Simulation summary

Q: What does r2SCAN+rVV10 give for C$_{13}$H$_{12}$FNO$_{4}$ in P$\bar{1}$?
A: The distance to the next valence band is 0.01 eV.

Q: What does r2SCAN give for KHoBeF6 in P21/m?
A: The distance to the next valence band is 0.07 eV.

Task: estimate the r2SCAN+rVV10 result for Cs$_{2}$PbAt$_{2}$Cl$_{2}$ in I4/mmm.
Answer: distance to the next valence band 0.41 eV

Task: estimate the r2SCAN+rVV10 result for LiGaPo2 in I-42d.
Answer: distance to the next valence band 0.15 eV

Task: estimate the r2SCAN+rVV10 result for Rb$_{2}$NaIrCl$_{6}$ in P$\bar{3}$m1.
Answer: distance to the next valence band 0.00 eV

Q: What does r2SCAN give for PbYCuO$_{3}$ in Cmcm?
A: The distance to the next valence band is 0.00 eV.

Task: estimate the r2SCAN result for LaCeBeN$_{3}$ in P2$_{1}$/m.
Answer: distance to the next valence band 0.00 eV

Q: What does r2SCAN give for Na$_{2}$BeO$_{2}$ in P2$_{1}$/c?
A: The distance to the next valence band is 0.00 eV.

Task: estimate the r2SCAN result for NaMg$_{2}$AlS$_{4}$ in I$\bar{4}$2m.
Answer: distance to the next valence band 0.12 eV

Task: estimate the r2SCAN+rVV10 result for C$_{4}$H$_{4}$N$_{2}$S$_{2}$ in P2$_{1}$/c.
Answer: distance to the next valence band 0.00 eV

Q: What does r2SCAN give for In2Si2O7 in C2/m?
A: The distance to the next valence band is 0.00 eV.

Task: estimate the r2SCAN result for InBS$_{2}$ in R$\bar{3}$m.
Answer: distance to the next valence band 0.04 eV

Task: estimate the r2SCAN+rVV10 result for BaAu$_{2}$GeSeS$_{3}$ in P1.
Answer: distance to the next valence band 1.14 eV

Task: estimate the r2SCAN+rVV10 result for Na$_{3}$CeY$_{3}$Se$_{8}$ in R$\bar{3}$m.
Answer: distance to the next valence band 0.00 eV

Task: estimate the r2SCAN result for Ca11Si4O18S in I4/mmm.
Answer: distance to the next valence band 0.02 eV

Task: estimate the r2SCAN+rVV10 result for YAl$_{3}$Cl$_{12}$ in P3$_{1}$12.
Answer: distance to the next valence band 0.00 eV

Task: estimate the r2SCAN result for Ba$_{2}$ZnF$_{6}$ in Cmce.
Answer: distance to the next valence band 0.00 eV

Q: What does r2SCAN+rVV10 give for Nb$_{3}$TeI$_{4}$Cl$_{3}$ in P3m1?
A: The distance to the next valence band is 0.00 eV.

Task: estimate the r2SCAN+rVV10 result for RaLa$_{2}$ZnS$_{5}$ in I4/mcm.
Answer: distance to the next valence band 0.00 eV

Task: estimate the r2SCAN result for half-Heusler TiNiPb in F-43m.
Answer: distance to the next valence band 0.00 eV

Q: What does r2SCAN give for NaLi$_{8}$NSe$_{3}$ in Pm$\bar{3}$m?
A: The distance to the next valence band is 0.00 eV.

Task: estimate the r2SCAN result for Li$_{3}$LaY$_{2}$Se$_{6}$ in C2/m.
Answer: distance to the next valence band 0.09 eV

Q: What does r2SCAN+rVV10 give for Li$_{3}$VO$_{4}$·8H$_{2}$O in Pc?
A: The distance to the next valence band is 0.00 eV.

Q: What does r2SCAN give for Fr$_{2}$GeB$_{4}$O$_{9}$ in C2?
A: The distance to the next valence band is 0.46 eV.

Q: What does r2SCAN+rVV10 give for C$_{18}$H$_{6}$Ca$_{3}$O$_{12}$ in R$\bar{3}$?
A: The distance to the next valence band is 0.00 eV.

Task: estimate the r2SCAN+rVV10 result for MgPb2As2 in Cmc21.
Answer: distance to the next valence band 0.28 eV

Q: What does r2SCAN give for trirutile-type Li$_{2}$TiF$_{6}$?
A: The distance to the next valence band is 0.04 eV.

Task: estimate the r2SCAN result for ScSnTaO6 in P42nm.
Answer: distance to the next valence band 0.28 eV

Task: estimate the r2SCAN result for RbGaMo$_{2}$O$_{8}$ in P$\bar{3}$m1.
Answer: distance to the next valence band 0.03 eV

Task: estimate the r2SCAN+rVV10 result for Sn$_{2}$As$_{2}$Se$_{5}$ in P$\bar{3}$m1.
Answer: distance to the next valence band 0.63 eV

Task: estimate the r2SCAN+rVV10 result for TlHg5Cl11 in C2/m.
Answer: distance to the next valence band 0.10 eV

Task: estimate the r2SCAN result for CaNb4O11 in P6322.
Answer: distance to the next valence band 0.00 eV